[r²SCAN] amorphous InGaZnO4 of low density (5.53 g/cm³), O atom (neighbours Ga at 1.82 Å (which has 4 O), Zn at 1.87 Å (4 O), Zn at 1.98 Å (4 O); 2.62 Å from the defect) at interstitial H (charge 0; as H on metal; nearest metals Zn at 1.8 Å, Zn at 1.8 Å, Zn at 3.4 Å, Zn at 3.4 Å and Ga at 3.5 Å) (remark: a learned potential made the glass; this form is never the stable one in HSE06): isotropic ¹⁷O hyperfine coupling = -24.2 MHz, principal ¹⁷O hyperfine value (smallest in size) = -10.4 MHz, principal ¹⁷O hyperfine value (middle in size) = -10.6 MHz, principal ¹⁷O hyperfine value (largest in size) = -51.6 MHz
[LAK on r2SCAN geometries] amorphous Ga-Zn-O with Ga:Zn = 1:1, O atom (neighbours Ga at 1.82 Å (which has 4 O), Ga at 1.83 Å (3 O), Zn at 2.19 Å (4 O); 1.87 Å from the defect) at an O vacancy holding one H (charge 0; as H on metal; the missing O was bonded to 1 Ga and 2 Zn; nearest metals Zn at 1.5 Å, Zn at 2.1 Å, Ga at 2.7 Å, Ga at 3.0 Å and Ga at 3.4 Å) (remark: not checked against measurements; a learned potential made the glass; this form is never the stable one in HSE06): isotropic ¹⁷O hyperfine coupling = -42.7 MHz, principal ¹⁷O hyperfine value (smallest in size) = -30.3 MHz, principal ¹⁷O hyperfine value (middle in size) = -30.4 MHz, principal ¹⁷O hyperfine value (largest in size) = -67.4 MHz
[LAK on r2SCAN geometries] amorphous Ga-Zn-O with Ga:Zn = 2:1, O atom (neighbours Ga at 1.85 Å (which has 4 O), Ga at 1.89 Å (4 O), Ga at 1.89 Å (3 O); 3.06 Å from the defect) at an O vacancy holding one H (charge 0; as H on metal; the missing O was bonded to 3 Ga; nearest metals Ga at 1.6 Å, Ga at 2.1 Å, Ga at 2.1 Å, Zn at 3.4 Å and Ga at 3.5 Å) (remark: not checked against measurements; a learned potential made the glass; this form is never the stable one in HSE06): isotropic ¹⁷O hyperfine coupling = -73.5 MHz, principal ¹⁷O hyperfine value (smallest in size) = -64.9 MHz, principal ¹⁷O hyperfine value (middle in size) = -65.2 MHz, principal ¹⁷O hyperfine value (largest in size) = -90.5 MHz
[LAK on r2SCAN geometries] amorphous In-Ga-Zn oxide (In:Ga:Zn = 2:1:1), O atom (neighbours Ga at 2.02 Å (which has 6 O), In at 2.14 Å (4 O), In at 2.27 Å (5 O), In at 2.32 Å (4 O); 2.91 Å from the defect) at an O vacancy (charge +1; the missing O was bonded to 4 In; nearest metals In at 1.9 Å, In at 2.3 Å, In at 2.5 Å, In at 2.7 Å and In at 3.6 Å) (remark: not checked against measurements; a learned potential made the glass; this form is never the stable one in HSE06): isotropic ¹⁷O hyperfine coupling = -38.5 MHz, principal ¹⁷O hyperfine value (smallest in size) = -30.2 MHz, principal ¹⁷O hyperfine value (middle in size) = -30.3 MHz, principal ¹⁷O hyperfine value (largest in size) = -55.0 MHz
[HSE06 on r2SCAN geometries] amorphous In-Ga oxide (In:Ga = 1:1), O atom (neighbours In at 2.04 Å (which has 3 O), In at 2.07 Å (5 O), In at 2.10 Å (6 O); 2.98 Å from the defect) at an O vacancy holding one H (charge 0; as H on metal; the missing O was bonded to 1 In and 2 Ga; nearest metals In at 1.6 Å, Ga at 2.0 Å, Ga at 2.7 Å, Ga at 3.5 Å and In at 3.7 Å) (remark: not checked against measurements; a learned potential made the glass; this form is never the stable one in HSE06): isotropic ¹⁷O hyperfine coupling = -39.7 MHz, principal ¹⁷O hyperfine value (smallest in size) = -27.1 MHz, principal ¹⁷O hyperfine value (middle in size) = -27.4 MHz, principal ¹⁷O hyperfine value (largest in size) = -64.5 MHz
[LAK on r2SCAN geometries] amorphous Ga2O3, O atom (neighbours Ga at 1.88 Å (which has 5 O), Ga at 1.94 Å (5 O), Ga at 2.00 Å (4 O), Ga at 2.22 Å (5 O); 2.22 Å from the defect) at an O vacancy (charge +1; the missing O was bonded to 3 Ga; nearest metals Ga at 1.7 Å, Ga at 1.9 Å, Ga at 2.4 Å, Ga at 3.3 Å and Ga at 3.6 Å) (remark: not checked against measurements; a learned potential made the glass; this form is never the stable one in HSE06): isotropic ¹⁷O hyperfine coupling = -85.0 MHz, principal ¹⁷O hyperfine value (smallest in size) = -75.0 MHz, principal ¹⁷O hyperfine value (middle in size) = -76.0 MHz, principal ¹⁷O hyperfine value (largest in size) = -105 MHz
[r²SCAN] amorphous phase of In-Ga-Zn-O with 5:1:6 cation stoichiometry, O atom (neighbours Zn at 2.05 Å (which has 4 O), In at 2.30 Å (5 O), In at 2.33 Å (5 O); H at 0.972 Å; 0.97 Å from the defect) at an O vacancy holding two H (charge +1; as one H on metal and a hydroxyl; the missing O was bonded to 2 In and 1 Ga; nearest metals Ga at 1.9 Å, In at 2.4 Å, In at 2.5 Å, Zn at 3.2 Å and Zn at 3.7 Å) (remark: not checked against measurements; a learned potential made the glass; this form is never the stable one in HSE06): isotropic ¹⁷O hyperfine coupling = -36.5 MHz, principal ¹⁷O hyperfine value (smallest in size) = -28.1 MHz, principal ¹⁷O hyperfine value (middle in size) = -28.4 MHz, principal ¹⁷O hyperfine value (largest in size) = -53.2 MHz
[HSE06 on r2SCAN geometries] amorphous In-Zn-O with In:Zn = 1:1, O atom (neighbours In at 2.05 Å (which has 4 O), Zn at 2.10 Å (4 O), Zn at 2.11 Å (4 O), In at 2.19 Å (5 O); 2.87 Å from the defect) at an O vacancy (charge +1; the missing O was bonded to 4 In; nearest metals In at 2.1 Å, In at 2.3 Å, In at 2.4 Å, In at 2.4 Å and Zn at 3.3 Å) (remark: not checked against measurements; a learned potential made the glass; it may ionize in a larger cell; this form is never the stable one in HSE06): isotropic ¹⁷O hyperfine coupling = -38.8 MHz, principal ¹⁷O hyperfine value (smallest in size) = -32.3 MHz, principal ¹⁷O hyperfine value (middle in size) = -32.6 MHz, principal ¹⁷O hyperfine value (largest in size) = -51.6 MHz